Simulation summary

LDA gives LaYP2 (space group P4/mmm) (remark: without LO-TO splitting) a maximum zone-center phonon frequency (no LO-TO splitting) of 293 1/cm.

As measured, FeP (Pnma) has an ordered moment of 0.41 μB (MnP type, for Fe, double-helix order). GGA-PBEsol predicts that murashkoite (FeP) has a maximum spin magnetic moment on a single atom of 0.632 μB.

r²SCAN predicts that PbIn2O4 (space group Ama2) (+2.25% shear strain between [001] and [010]) has a mean nearest-neighbour distance of 2.080 angstrom, a minimum first-shell distance around In of 2.040 angstrom and a longest In–X distance (X = first-shell neighbor) of 2.090 angstrom.

LDA predicts that Fe3Ni3Si2 (space group Pmmm) (-1% biaxial strain in the (100) plane) has a near-Fermi-level density of states (DOS, window half-width ≈ 0.2 eV) of 0.803 states/eV per atom, a spin polarization near EF of -59.43 % and a maximum spin magnetic moment on a single atom of 1.931 μB.